* one adsorbed Al atom on the bare (110) surface of InAs: transition-state theory on HSE06//r²SCAN+rVV10 with r²SCAN+rVV10's prefactor (remark: the same calculation in r2SCAN+rVV10 missed its lab check on barriers; the adatom is metastable, as it's lower once it enters or rearranges the surface; the program warned about an electronic state) adatom hop rate per path along the second-easiest diffusion direction at 25 °C 430 s⁻¹, adatom hop rate per path along the second-easiest diffusion direction at 100 °C 47000 s⁻¹, adatom hop rate per path along the second-easiest diffusion direction at 250 °C 9.8e+06 s⁻¹, adatom hop rate per path along the second-easiest diffusion direction at 400 °C 1.9e+08 s⁻¹
* one adsorbed Mg atom on the bare (10-10) surface of AlN: transition-state theory on r²SCAN+rVV10 (remark: this method missed its lab check on barriers) adatom hop rate per path along the second-easiest diffusion direction at 25 °C 0.0024 s⁻¹, adatom hop rate per path along the second-easiest diffusion direction at 100 °C 4.2 s⁻¹, adatom hop rate per path along the second-easiest diffusion direction at 250 °C 21000 s⁻¹, adatom hop rate per path along the second-easiest diffusion direction at 400 °C 2.4e+06 s⁻¹